First-principles data

compound; symmetry; case; method; DOS within ~0.2 eV of EF [states/eV per atom]
PtNi2Ga; I-4m2; (100) surface, 7.5 Å film; r2SCAN meta-GGA; 1.188
CoAg3Zn4 intermetallic; P4/mmm, no. 123; -; DFT-LDA; 0.330